First-principles data

Task: estimate the DFT-LDA result for trigonal FeGa$_2$S$_4$ (antiferromagnetic order between adjacent (0001) planes) (remark: doubtful: it includes the strain energy of another functional's geometry).
Answer: ΔE relative to the FM-initialized calculation -8.71 meV per Fe atom

Task: estimate the HSE06 hybrid DFT result for Hf$_4$FeZn$_3$ (space group #123) (treated as non-magnetic) (remark: doubtful: it includes the strain energy of another functional's geometry).
Answer: ΔE relative to the FM-initialized calculation 425.8 meV per Fe atom